Task: estimate the PET-OMat-S (machine-learned potential) result for ScTaC2 (space group R-3m).
Answer: bulk modulus 231 GPa

Task: estimate the vdW-DF-cx result for orthorhombic Y6Zn3AlGa2 (space group Immm).
Answer: density of states within about 0.4 eV of the Fermi energy 0.643 states/eV per atom

Q: What does GGA-PBEsol give for orthorhombic Mn3Co4Ru2Bi3 (space group Imm2)?
A: The density of states within about 0.4 eV of the Fermi energy is 0.553 states/eV per atom, the spin polarisation in the vicinity of the Fermi level is 27.23 %, the highest Γ-point phonon frequency of the simulation cell is 221.3 cm^-1, the largest single-site spin moment (m_max) is 3.522 μB and the energy of mixing ΔE_mix (reference states: MnRu2Bi and MnCo2Bi, both in space group Fm-3m) is 24.23 meV/atom.

Task: estimate the PBEsol+DMFT result for orthorhombic SrZnNiSi2N (space group F222).
Answer: largest screened d-shell local moment in the paramagnetic phase 0.053 μB, largest instantaneous d-shell moment m_inst 0.961 μB and quasiparticle mass renormalisation 1.116